DFT results

formula  space group  case  method  result  experimental value
Mg5Ag4In  P4/mmm  -  DFT-r2SCAN  average Bader charge of Mg 1.54 e; average Bader charge of Ag -1.61 e; average Bader charge of In -1.26 e  -
hexagonal CsMnBr$_3$ (caesium manganese bromide)  No. 194  -  r2SCAN+U+rVV10  Cs 5p PDOS per atom integrated over occupied states 6.0; barycentre of the filled part of the Cs 5p band referenced to the valence band edge E$_v$ -7.05 eV; Mn 3d PDOS per atom integrated over occupied states 5.2; barycentre of the filled part of the Mn 3d band referenced to the valence band edge E$_v$ -3.15 eV; Br 4p PDOS per atom integrated over occupied states 5.6; barycentre of the filled part of the Br 4p band referenced to the valence band edge E$_v$ -1.84 eV  -
BaFeIrP2  I-4m2  193Ir Mössbauer spectrum  DFT-r2SCAN  Ir Mössbauer shift δ (w.r.t. Ir metal) 0.05 mm/s  -
tetragonal Y$_5$Pd$_4$Ag  No. 123  -  DFT-r2SCAN  D(E$_F$) 0.60 per eV per atom  -
monoclinic Rb$_2$VSe$_2$S  No. 12  -  r2SCAN+rVV10  m$_e$* 2.70 mₑ  -
cubic Ni$_8$IrS$_8$  No. 225  -  DFT-r2SCAN  unscreened plasma energy of the conduction electrons 2.54 eV; lowest plasmon energy 4.23 eV; transparency bandwidth above the plasmon resonance 0.00 eV; α$_s$ (opaque sample) 47 %; VLT (10 nm film) 26 %; interband ε$_2$ averaged over 800–2500 nm 23  -
orthorhombic Ba$_2$MgSnSe$_5$  No. 36  -  r2SCAN+rVV10  calculated minimum vertical gap between the valence and conduction bands 0.29 eV; calculated band-gap energy (incl. SOC) 0.21 eV  -
Ra2GdCu2CoO7  Pmmm  -  r2SCAN+U  Co 3d PDOS per atom integrated over occupied states 7.1; barycentre of the filled part of the Co 3d band referenced to the valence band edge E$_v$ -3.70 eV; O 2p PDOS per atom integrated over occupied states 5.1; barycentre of the filled part of the O 2p band referenced to the valence band edge E$_v$ -2.53 eV  -
orthorhombic Zr$_7$Co$_2$Au$_2$  No. 44  -  DFT-r2SCAN  reflectivity at 450 nm 51 %; reflectivity at 550 nm 54 %; reflectivity at 633 nm 56 %; reflectivity at 650 nm 58 %  -
orthorhombic ordered Sr$_{3.5}$Ca$_{0.5}$MnFe$_3$O$_{12}$  No. 38  -  r2SCAN+U  minimum iron–oxygen bond distance d$_{min}$ 1.90 Å; minimum manganese–oxygen bond distance d$_{min}$ 1.91 Å; minimum calcium–oxygen bond distance d$_{min}$ 2.48 Å; minimum strontium–oxygen bond distance d$_{min}$ 2.58 Å  -
mottramite (lead copper vanadate hydroxide)  -  -  r2SCAN+U  E above hull 0.0 meV atom⁻¹; calculated density 6.21 g/cm^3; ΔE$_f$ with SOC -1.637 eV per atom  density = 5.9 g/cm³ (mottramite)
rhombohedral BiInSe$_2$  No. 166  -  r2SCAN+rVV10  intraband plasma frequency 0.87 eV; RMS Fermi velocity 5.72 ×10⁵ m/s; ρ·λ 388 ×10⁻¹⁶ Ω m²; smallest intraband plasma frequency 0.78 eV; maximum plasma energy ħω_p 0.91 eV; product of bulk resistivity and mean free path (ρ$_{0λ}$) along the optimal axis 363 ×10⁻¹⁶ Ω m²  -